BEEF-vdW gives Pb substituting for Sc (Pb_Sc) in AlScLu2O6 (space group No. 146) (1 in every 4 substituted) a total magnetization of the cell of 0.996 μ_B and a highest spin moment of any atom of 0.239 μ_B.